Calculated properties

compound, case, method, remark, ⁷³Ge hyperfine principal value A_1 (ordered by increasing magnitude) [MHz], ⁷³Ge hyperfine principal value A_2 (ordered by magnitude) [MHz], principal component of A(⁷³Ge) with the largest absolute value [MHz]
quartz-type GeO₂, "Y substitutional on Ge (Y_Ge), charge 0, spin 1/2, about C1 symmetry, nucleus: Ge with 4 O at 1.74 Å, 3.69 Å from the atom with the most spin", HSE, "a lower, rearranged state exists; the isotropic part lacks core polarization", 0.50, 0.64, 0.67
diamond-cubic Ge, "substitutional Cd (Cd_Ge), at the measured lattice, charge 0, spin 1, about C3v symmetry, nucleus: Ge with 3 Ge at 2.41 to 2.44 Å and 1 Cd at 2.57 Å, with the most spin, mean of 3 alike", HSE, probably depends on the cell's size; sensitive to the k-mesh; the isotropic part lacks core polarization, -4.82, -5.34, -20.6